r2SCAN predicts that Fe$_2$Al$_3$Si (space group No. 227) has a mean atomic volume of 12.9 Å3/atom.
optB86b-vdW gives LiBiPoBr2 (space group R3m) a heat of formation of -0.87 eV per atom.
r²SCAN+U gives BeMnAlO4 (space group P21/c) a mean atomic volume of 8.8 Å3/atom.
rev-vdW-DF2 gives Sb2Te3 (space group Cmcm) a density of 6.89 g/cc and a DOS at the Fermi level of 0.46 per eV per atom. When Sb2Te3 (rhombohedral, R-3m) is measured, the density is 6.5 g/cm³.
r2SCAN gives AgNbO$_3$ (space group No. 161) a heat of formation of -2.08 eV per atom.
r2SCAN predicts that RuBeAl2 (space group Fm-3m) has a density of 5.39 g/cc, a cohesive energy of 4.62 eV per atom and a DOS at the Fermi level of 0.48 per eV per atom.
an optimally tuned hybrid (PBE-based) predicts that Ba2BiTaO6 (space group I4/m) has an optimally tuned short-range exact-exchange fraction of 21.9 % and a Wannier function spread (tuning orbital) of 1.37 Å².
r2SCAN gives Ba3SrO4 (space group Pm-3m) a mean atomic volume of 20.4 Å3/atom.